DFT results

compound	symmetry	case	theory	remark	result
4H-SiC	P63mc	B on Si's site next to a vacancy of C, in its lowest form at each charge	DD-r²SCAN	not checked against measurements	lowest eigenvalue of the elastic dipole tensor in charge state +1, with the Fermi level at the VBM (positive for lattice expansion) -14.1 eV; elastic dipole tensor, middle principal component, q = +1, E<sub>F</sub> at VBM, positive if the defect expands the lattice -14.1 eV; P<sub>1</sub> in the +1 charge state for E<sub>F</sub> = E<sub>v</sub> (elastic dipole principal values ordered P<sub>1</sub> ≥ P<sub>2</sub> ≥ P<sub>3</sub>, positive for dilatation of the crystal) -0.2 eV
AlN	-	B<sub>Al</sub>-V<sub>Al</sub> pair, minimum-energy geometry along the jump path	HSE06	a rival form or path lies close; not checked against measurements	lowest eigenvalue of the elastic dipole tensor in charge state -3, with the Fermi level at the VBM (positive for lattice expansion) -26.8 eV; elastic dipole tensor, middle principal component, q = -3, E<sub>F</sub> at VBM, positive if the defect expands the lattice 6.9 eV; P<sub>1</sub> in the -3 charge state for E<sub>F</sub> = E<sub>v</sub> (elastic dipole principal values ordered P<sub>1</sub> ≥ P<sub>2</sub> ≥ P<sub>3</sub>, positive for dilatation of the crystal) 13.2 eV
monoclinic HfO<sub>2</sub>	-	Si<sub>Hf</sub>-O<sub>i</sub> pair, ground-state configuration in each charge state	HSE06	not checked against measurements	lowest eigenvalue of the elastic dipole tensor in charge state -2, with the Fermi level at the VBM (positive for lattice expansion) -14.2 eV; elastic dipole tensor, middle principal component, q = -2, E<sub>F</sub> at VBM, positive if the defect expands the lattice -5.3 eV; P<sub>1</sub> in the -2 charge state for E<sub>F</sub> = E<sub>v</sub> (elastic dipole principal values ordered P<sub>1</sub> ≥ P<sub>2</sub> ≥ P<sub>3</sub>, positive for dilatation of the crystal) 10.3 eV
Si	-	N<sub>i</sub>-O<sub>i</sub> pair, ground-state configuration in each charge state	HSE06	-	lowest eigenvalue of the elastic dipole tensor in charge state -1, with the Fermi level at the VBM (positive for lattice expansion) -3.3 eV; elastic dipole tensor, middle principal component, q = -1, E<sub>F</sub> at VBM, positive if the defect expands the lattice 4.2 eV; P<sub>1</sub> in the -1 charge state for E<sub>F</sub> = E<sub>v</sub> (elastic dipole principal values ordered P<sub>1</sub> ≥ P<sub>2</sub> ≥ P<sub>3</sub>, positive for dilatation of the crystal) 20.9 eV